First-principles data

## CrMn2Ni [P4/mmm], (110) surface, 4.1 Å film
optB88-vdW results
remark: doubtful
density of states N(E) averaged over approximately EF ± 0.2 eV: 0.754 states/eV per atom
spin polarisation near the Fermi level: -32.54 %
maximum atom-resolved spin moment: 2.978 μ_B